Simulation summary

r2SCAN+rVV10 gives KVPS5 (C2/m, no. 12) a formation energy per atom of -0.9 eV/atom.

r2SCAN predicts that LiEuLuS3 (C2/m, no. 12) has a formation energy per atom of -2.2 eV/atom.

r2SCAN gives Co3Ni7 (C2/m, no. 12) a formation energy per atom of 0.0 eV/atom.

r2SCAN predicts that YAu4Ga2Al (R-3m) has a formation energy per atom of -0.5 eV/atom.

r2SCAN+rVV10 predicts that RbZnRuCl6 (P312, no. 149) has a formation energy per atom of -1.3 eV/atom.

r2SCAN+rVV10 predicts that K2YAcTe4 (P2/m, no. 10) has a formation energy per atom of -1.7 eV/atom.

r2SCAN+rVV10 gives La6As2PSe3 (C2/m, no. 12) a formation energy per atom of -2.1 eV/atom.

r2SCAN+rVV10 predicts that ZnMnIn4S8 (Cm, no. 8) has a formation energy per atom of -0.8 eV/atom.

r2SCAN predicts that Ni8AlB2 (C2/m, no. 12) has a formation energy per atom of -0.2 eV/atom.

r2SCAN predicts that KHoP4O12 (C2/c, no. 15) has a formation energy per atom of -2.7 eV/atom.

r2SCAN gives CaYAu4Zn2 (P4/mmm, no. 123) a formation energy per atom of -0.6 eV/atom.

r2SCAN predicts that TaCoIrAl (F-43m, no. 216) has a formation energy per atom of -0.7 eV/atom.

r2SCAN predicts that La8Y2In (C2/m, no. 12) has a formation energy per atom of -0.1 eV/atom.

r2SCAN+rVV10 predicts that C7H7N5O2S (P-1, no. 2) has a formation energy per atom of -0.1 eV/atom.

r2SCAN gives HfTaAl4 (F-43m, no. 216) a formation energy per atom of -0.4 eV/atom.

r2SCAN predicts that Yb4Mn2Sn5 (C2/m, no. 12) has a formation energy per atom of -0.6 eV/atom.

r2SCAN+rVV10 predicts that C13H14O4 (P-1, no. 2) has a formation energy per atom of -0.2 eV/atom.

r2SCAN+rVV10 gives La4BiSb2As (P2/m) a formation energy per atom of -1.5 eV/atom.

r2SCAN+rVV10 predicts that NaLiPb2Cl6 (R3) has a formation energy per atom of -1.7 eV/atom.

r2SCAN+rVV10 predicts that C10H17NO3 (P21, no. 4) has a formation energy per atom of -0.3 eV/atom.

r2SCAN gives FeCuP (P4/nmm, no. 129) a formation energy per atom of -0.2 eV/atom.

r2SCAN predicts that La2Fe2Ge2C (C2/m) has a formation energy per atom of -0.5 eV/atom.

r2SCAN+U gives K3V(PO4)2 (P-3m1) a formation energy per atom of -2.6 eV/atom.

r2SCAN+U predicts that RbFeIrO6 (C2, no. 5) has a formation energy per atom of -1.1 eV/atom.

r2SCAN gives Ta4GeC2P (P-6m2) a formation energy per atom of -0.7 eV/atom.

r2SCAN+U predicts that CuNi2GeO6 (R3, no. 146) has a formation energy per atom of -1.2 eV/atom.

r2SCAN gives Hf7Co2Sn2 (Imm2) a formation energy per atom of -0.3 eV/atom.

r2SCAN gives Cs3ReF8 (P63mc, no. 186) a formation energy per atom of -2.8 eV/atom.

r2SCAN+rVV10 predicts that NaTc2O2Cl6 (Immm) has a formation energy per atom of -1.4 eV/atom.

r2SCAN predicts that Ba3CuSb2O9 (Cmc21, no. 36) has a formation energy per atom of -2.2 eV/atom.

r2SCAN predicts that Ti2TaFe3 (P4/mmm) has a formation energy per atom of -0.2 eV/atom.

r2SCAN gives YNiIrGe2 (I-4m2) a formation energy per atom of -0.7 eV/atom.